| compound | case | method | remark | result |
|---|---|---|---|---|
| interstitial hydrogen near the SiO<sub>2</sub>/Si(110) heterointerface | 3.4 Å into the Si from interface 2, bonded to 2 Si at charge +1, bonded to 1 Si at charge -1 | HSE06 | one site in one model; a metastable level; its depth differs with its charge; this method missed its lab check | +1/0 CTL with respect to the VBM of Si 0.93 eV; E<sub>c</sub> − E(+1/0), Si 0.19 eV; (+1/0) charge transition level above the a-SiO<sub>2</sub> VBM 4.53 eV; trap depth below the conduction band of amorphous SiO<sub>2</sub>, +1/0 transition 2.95 eV; 0/-1 CTL with respect to the VBM of Si 0.85 eV; E<sub>c</sub> − E(0/-1), Si 0.27 eV |
| a Si dangling bond (backed by three Si) with N in place of the Si near the interface of HfO2 on Si(001) | 0.6 Å into the Si from interface 1, the upper (001) face of Si against HfO2 | HSE06 | one site in one model; one charge is only metastable; this method missed its lab check | 0/-1 CTL with respect to the VBM of Si 1.38 eV; -1/-2 CTL with respect to the VBM of Si 1.83 eV |